Q: What does r2SCAN+U+rVV10 shifted to the HSE06 gap give for Mn(OH)Br (C2/m, #12)?
A: The refractive index at 589 nm (at 25° from c) is 1.88, the refractive index at 589 nm (at 45° from a) is 1.90 and the refractive index at 589 nm (nearly perpendicular to the ac plane) is 1.91.

Task: estimate the r2SCAN+rVV10 shifted to the HSE06 gap result for K2Sn2S5 (C2/c, #15).
Answer: refractive index at 589 nm (along b) 2.43, refractive index at 589 nm (nearly perpendicular to the bc plane) 2.43 and refractive index at 589 nm (at 5° from c) 2.64

Task: estimate the r2SCAN+rVV10 shifted to the HSE06 gap result for La2ThSe5 (Pnma).
Answer: refractive index at 589 nm (along a) 3.15, refractive index at 589 nm (along b) 3.18 and refractive index at 589 nm (along c) 3.12

Task: estimate the r2SCAN+rVV10 shifted to the HSE06 gap result for Rb2PdI3Br (Amm2, #38).
Answer: refractive index at 589 nm (along a) 1.74, refractive index at 589 nm (along b) 2.24 and refractive index at 589 nm (along c) 2.17

Task: estimate the r2SCAN shifted to the HSE06 gap result for NaTlPdF6 (P4_2nm, #102).
Answer: refractive index at 589 nm (across c) 1.67 and refractive index at 589 nm (along c) 1.69

Task: estimate the r2SCAN+rVV10 shifted to the HSE06 gap result for KAg2CeCl8 (P-1, #2).
Answer: refractive index at 589 nm (at 22° from a) 0.57, refractive index at 589 nm (at 39° from c) 2.00 and refractive index at 589 nm (at 14° from b) 2.14

Q: What does r2SCAN+U+rVV10 shifted to the HSE06 gap give for RbAgCoBr5 (C2/c, #15)?
A: The refractive index at 589 nm (at 6° from c) is 1.47, the refractive index at 589 nm (nearly perpendicular to the bc plane) is 1.88 and the refractive index at 589 nm (along b) is 2.47.

Task: estimate the r2SCAN+rVV10 shifted to the HSE06 gap result for CsMgPO4·6H2O (P6_3mc, #186).
Answer: refractive index at 589 nm (across c) 1.52 and refractive index at 589 nm (along c) 1.53

Task: estimate the r2SCAN shifted to the HSE06 gap result for BeGaAlSe4 (I-4, #82).
Answer: refractive index at 589 nm (across c) 2.62 and refractive index at 589 nm (along c) 2.61

Q: What does r2SCAN+rVV10 shifted to the HSE06 gap give for Cl3F (Cmc21)?
A: The refractive index at 589 nm (along a) is 1.50, the refractive index at 589 nm (along b) is 2.14 and the refractive index at 589 nm (along c) is 2.14.

Task: estimate the r2SCAN+rVV10 shifted to the HSE06 gap result for CdZnSn2As4 (I-4).
Answer: refractive index at 589 nm (across c) 4.41 and refractive index at 589 nm (along c) 4.37

Q: What does r2SCAN+rVV10 shifted to the HSE06 gap give for C12H10Cd2N16 (P-1, #2)?
A: The refractive index at 589 nm (nearly perpendicular to the bc plane) is 1.71, the refractive index at 589 nm (at 18° from b) is 2.04 and the refractive index at 589 nm (at 13° from c) is 2.52.

Q: What does r2SCAN+rVV10 shifted to the HSE06 gap give for KTbS2 (R-3m, #166)?
A: The refractive index at 589 nm (across c) is 2.30 and the refractive index at 589 nm (along c) is 2.17.

Task: estimate the r2SCAN shifted to the HSE06 gap result for K2Ca2PoO6 (C2/m, #12).
Answer: refractive index at 589 nm (nearly perpendicular to the ab plane) 1.78, refractive index at 589 nm (at 3° from a) 1.86 and refractive index at 589 nm (along b) 1.88

Task: estimate the r2SCAN+rVV10 shifted to the HSE06 gap result for CsPbScCl6 (P312).
Answer: refractive index at 589 nm (across c) 1.79 and refractive index at 589 nm (along c) 1.73

Q: What does r2SCAN+rVV10 shifted to the HSE06 gap give for C5H6N2OSe (P21/c)?
A: The refractive index at 589 nm (at 41° from a) is 1.66, the refractive index at 589 nm (along b) is 2.16 and the refractive index at 589 nm (at 40° from c) is 2.23.

Q: What does r2SCAN+U shifted to the HSE06 gap give for Ba2Co2ClF7 (P2_1/m, #11)?
A: The refractive index at 589 nm (perpendicular to the bc plane) is 1.60, the refractive index at 589 nm (along b) is 1.61 and the refractive index at 589 nm (along c) is 1.64.

Task: estimate the r2SCAN shifted to the HSE06 gap result for NaC2O3N2H3 (P2_1/m, #11).
Answer: refractive index at 589 nm (along b) 1.44, refractive index at 589 nm (perpendicular to the bc plane) 1.74 and refractive index at 589 nm (along c) 2.62

Task: estimate the r2SCAN+U+rVV10 shifted to the HSE06 gap result for NaTl2MnCl6 (I4/m, #87).
Answer: refractive index at 589 nm (across c) 2.08 and refractive index at 589 nm (along c) 1.81

Task: estimate the r2SCAN+rVV10 shifted to the HSE06 gap result for TlAgUS3 (Cmcm, #63).
Answer: refractive index at 589 nm (along a) 3.34, refractive index at 589 nm (along b) 2.78 and refractive index at 589 nm (along c) 3.10

Task: estimate the r2SCAN+rVV10 shifted to the HSE06 gap result for TlGdSe2 (R-3m, #166).
Answer: refractive index at 589 nm (across c) 3.00 and refractive index at 589 nm (along c) 3.08

Q: What does r2SCAN+rVV10 shifted to the HSE06 gap give for potassium zinc chloride (Pna2_1, #33)?
A: The refractive index at 589 nm (along a) is 1.66, the refractive index at 589 nm (along b) is 1.64 and the refractive index at 589 nm (along c) is 1.64.

Q: What does r2SCAN shifted to the HSE06 gap give for Li2Pb(OH)6 (P2_1/c, #14)?
A: The refractive index at 589 nm (nearly perpendicular to the ab plane) is 1.71, the refractive index at 589 nm (along b) is 1.72 and the refractive index at 589 nm (at 6° from a) is 1.76.

Q: What does r2SCAN shifted to the HSE06 gap give for Sr3IrO6 (P2_1/c, #14)?
A: The refractive index at 589 nm (at 24° from a) is 2.48, the refractive index at 589 nm (along b) is 2.54 and the refractive index at 589 nm (at 11° from c) is 2.69.